DFT results

Compound & Space group & Functional & Result \\
\hline
TiCuSn4 & P4/mcc & r²SCAN & density of electronic states at εF 0.46 per eV per atom \\
Hf3NiPdAuAl3 & P-6 & r²SCAN & Re εr at 633 nm wavelength 1.8; ε2 at 633 nm 23 \\